{"formula": "C9H10N2O4", "sg": "P-1, triclinic", "xc": "r2SCAN+rVV10", "occupation n_2p per C atom": 2.7, "occupied C 2p band center relative to the valence band maximum [eV]": -5.16, "occupation n_1s per H atom": 0.7, "occupied H 1s band center relative to the valence band maximum [eV]": -5.83, "occupation n_2p per O atom": 4.5, "occupied O 2p band center relative to the valence band maximum [eV]": -4.11}
{"formula": "Rh4CuAl5", "sg": "P4/mmm, tetragonal", "xc": "r2SCAN", "occupation n_4d per Rh atom": 8.5, "EF-referenced center of mass of the occupied Rh 4d partial DOS [eV]": -3.51, "occupation n_3d per Cu atom": 9.7, "EF-referenced center of mass of the occupied Cu 3d partial DOS [eV]": -4.11, "occupation n_3p per Al atom": 2.1, "EF-referenced center of mass of the occupied Al 3p partial DOS [eV]": -4.73}
{"formula": "Ni4Pd", "sg": "Immm, orthorhombic", "xc": "r2SCAN", "occupation n_3d per Ni atom": 8.8, "EF-referenced center of mass of the occupied Ni 3d partial DOS [eV]": -2.28, "occupation n_4d per Pd atom": 9.3, "EF-referenced center of mass of the occupied Pd 4d partial DOS [eV]": -3.56}
{"formula": "YPd6Ga4", "sg": "P-6m2", "xc": "r2SCAN", "occupation n_4d per Y atom": 1.8, "EF-referenced center of mass of the occupied Y 4d partial DOS [eV]": -2.66, "occupation n_4d per Pd atom": 9.3, "EF-referenced center of mass of the occupied Pd 4d partial DOS [eV]": -3.38, "occupation n_4s per Ga atom": 1.2, "EF-referenced center of mass of the occupied Ga 4s partial DOS [eV]": -6.92}
{"formula": "CaIrO3", "sg": "R-3c, rhombohedral", "xc": "r2SCAN", "occupation n_5d per Ir atom": 6.7, "EF-referenced center of mass of the occupied Ir 5d partial DOS [eV]": -3.74, "occupation n_2p per O atom": 5.0, "EF-referenced center of mass of the occupied O 2p partial DOS [eV]": -4.44}
{"formula": "CuCr2O7·2H2O", "sg": "P21/c", "xc": "r2SCAN+U+rVV10", "occupation n_3d per Cu atom": 9.1, "occupied Cu 3d band center relative to the valence band maximum [eV]": -2.94, "occupation n_3d per Cr atom": 3.9, "occupied Cr 3d band center relative to the valence band maximum [eV]": -3.77, "occupation n_2p per O atom": 4.7, "occupied O 2p band center relative to the valence band maximum [eV]": -2.66}
{"formula": "L21 Pd2HfIn", "xc": "r2SCAN", "occupation n_5p per In atom": 2.5, "EF-referenced center of mass of the occupied In 5p partial DOS [eV]": -3.21}
{"formula": "Cu12Al3Ge", "sg": "P4/mmm, tetragonal", "xc": "r2SCAN", "occupation n_4p per Ge atom": 3.4, "EF-referenced center of mass of the occupied Ge 4p partial DOS [eV]": -4.25}
{"formula": "BaBr4", "sg": "P-1, triclinic", "xc": "r2SCAN+rVV10", "occupation n_5p per Ba atom": 6.0, "occupied Ba 5p band center relative to the valence band maximum [eV]": -11.64, "occupation n_4p per Br atom": 5.4, "occupied Br 4p band center relative to the valence band maximum [eV]": -1.70}
{"formula": "Er3Fe5O12 garnet", "xc": "r2SCAN+U", "occupation n_5d per Er atom": 1.2, "occupied Er 5d band center relative to the valence band maximum [eV]": -3.38, "occupation n_3d per Fe atom": 5.7, "occupied Fe 3d band center relative to the valence band maximum [eV]": -5.35, "occupation n_2p per O atom": 5.1, "occupied O 2p band center relative to the valence band maximum [eV]": -2.74}
{"formula": "CrVS4", "sg": "P-6m2", "xc": "r2SCAN+rVV10", "occupation n_3d per Cr atom": 5.0, "occupied Cr 3d band center relative to the valence band maximum [eV]": -2.73, "occupation n_3d per V atom": 3.8, "occupied V 3d band center relative to the valence band maximum [eV]": -2.73, "occupation n_3p per S atom": 4.4, "occupied S 3p band center relative to the valence band maximum [eV]": -3.39}
{"formula": "Ca2TaN3", "sg": "Cmce, orthorhombic", "xc": "r2SCAN", "occupation n_5d per Ta atom": 2.9, "occupied Ta 5d band center relative to the valence band maximum [eV]": -3.14, "occupation n_2p per N atom": 4.4, "occupied N 2p band center relative to the valence band maximum [eV]": -2.06}